Computed values

GeV3O9 (space group P4/ncc) by r²SCAN+U → computed band gap 1.39 eV
Nd5Pd2Bi (space group I4/mcm), (112) surface by r2SCAN → specific surface energy 0.92 J m⁻²
Cd2MgTe3 (space group No. 9) by r²SCANh → E_f -0.78 eV atom⁻¹
BiTaO4 (space group P-1), (010) surface by r2SCAN → ionization potential 5.80 eV
In7AlAs8 (space group F-43m), (331) surface by r²SCAN+rVV10 (remark: may be polar) → specific surface energy 0.88 J m⁻²
BiGe4Te5 (space group Immm) by r²SCAN+rVV10 → density 6.83 g cm⁻³, energy above the convex hull of competing phases 122 meV per atom, atomisation energy per atom 3.11 eV atom⁻¹, total DOS at the Fermi energy 0.36 per eV per atom
Ni4Si (space group No. 87) by r2SCAN → mean formation energy of a set of vacancies 1.16 eV
HoSc2Fe9 (space group R-3m) by r2SCAN → mean formation energy of a set of vacancies 2.19 eV
CuYBaTe3 (130) (space group No. 63) by band alignment (HSE06, as a correction to r²SCAN+rVV10) (remark: about 1.0 eV more on a face of like energy) → minimum band offset relative to silicon (HSE06) -1.16 eV, HSE06 valence band offset E_v(Si) − E_v(material) for the most stable surface -1.16 eV
Ta3HfC2 (0001) (space group No. 164) by r2SCAN → E_ads(H) from r2SCAN -1.468 eV
AlScB4 (space group No. 191) by r²SCAN+rVV10 → density 3.48 g cm⁻³, energy above the convex hull of competing phases 51 meV per atom, atomisation energy per atom 6.02 eV atom⁻¹, total DOS at the Fermi energy 0.18 per eV per atom
Heusler Co2MnSb (space group Fm-3m), double counting: fixed, kelvin: 600 by r²SCAN+DMFT at 600 K with a fixed double counting → magnetic-ion share of the DMFT DOS at the gap edge where that share is smaller (0 if gapless or if a wide band sets the gap) 0.00 %
Cs2GeO2Se (space group No. 14) by HSE06 → computed band gap 3.90 eV
Ga3AgMg2 (space group No. 25) by r2SCAN → density 5.60 g cm⁻³, energy above the convex hull of competing phases 37 meV per atom, atomisation energy per atom 2.59 eV atom⁻¹, total DOS at the Fermi energy 0.31 per eV per atom
SnZnAg2TeSe3 (space group No. 8), neutral Zn monovacancy, Zn-rich limit by r²SCAN+rVV10 → defect formation energy 2.01 eV
BaMgPF (space group P4/nmm), (101) surface by r2SCAN → specific surface energy 0.74 J m⁻²